DFT results

Sc5Co4Al [P4/mmm] was studied in r2SCAN, where its Sc 3d projected DOS at the Fermi level (states/eV per Sc atom) equals 0.37, its Co 3d projected DOS at the Fermi level (states/eV per Co atom) equals 0.20 and its Al 3p projected DOS at the Fermi level (states/eV per Al atom) equals 0.37. Within r2SCAN+rVV10, Ba3Ag4Bi4 [#71] is found to have a theoretical band gap of 0.00 eV. FeRh4ZnGa2 [#123] was studied in r2SCAN, where its second-order elastic constant C11 equals 354 GPa, its second-order elastic constant C12 equals 130 GPa, its second-order elastic constant C13 equals 159 GPa, its second-order elastic constant C33 equals 322 GPa, its second-order elastic constant C44 equals 114 GPa and its second-order elastic constant C66 equals 80.3 GPa. LiCaVO4 [#63] was studied in r2SCAN, where its volume per atom equals 12.7 Å³ per atom.